Calculated properties

r²SCAN run on Rb2MnBr2Cl2 (I4/mmm), (1,1) superlattice (remark: not the ground state) finished: E_f = -1.93 eV per atom
HSE06 run on BaSr3In4As2P2 (I4mm), (1,1) superlattice finished: E_f = -0.79 eV per atom
r²SCAN run on Pd2CuNiIn4Bi2 (P3m1), (2,2) superlattice finished: average volume per atom = 21.2 Å3/atom
PBEsol run on HZO (P21), (2,2) superlattice finished: average volume per atom = 11.1 Å3/atom
WC run on NbNi2 (Immm) finished: calculated electronic band gap = 0.00 eV
MACE-MPA-0 (machine-learned potential) run on BeHgSiGeAs4 (I-4), (1,1) superlattice finished: elastic stiffness c44 = 36.89 GPa, highest zone-center phonon frequency of the computed cell = 463.4 cm⁻¹, ν (Hill average) = 0.315, longitudinal wave speed cL in a polycrystal = 4.315 km s⁻¹, transverse acoustic velocity vT in polycrystalline form = 2.243 km s⁻¹, elastic-constant Debye temperature TD = 264.2 K
PBEsol run on cubic CaTiO3 (Pm-3m) finished: optical absorption threshold at 10 per micron = 2.761 eV, reflectance at 589 nm = 20.97 %, refractive index at 589 nm = 2.689, k (589 nm) = 0.000, refractive index at 193 nm = 2.156 [measured: CaTiO3 (Pnma): refractive index = 2.35 (average over directions)]
SevenNet-l3i5 (machine-learned potential) run on ZrNb2Cd (P42/mmc) finished: bulk elastic modulus = 144 GPa
PET-MAD-S 1.6 (machine-learned potential) run on CaSn2Se3 (P-3m1) finished: average volume per atom = 27.3 Å3/atom
PET-OMAD-S (machine-learned potential) run on MoWN4 (P-6m2), (2,2) superlattice finished: E_f = -0.49 eV per atom
PBEsol run on TiAlB4 (P6/mmm), (1,1) superlattice finished: density of states within about 0.4 eV of the Fermi energy = 0.237 states/eV per atom
r²SCAN run on Mo2RhCo (P4/mmm) finished: E_f = 0.01 eV per atom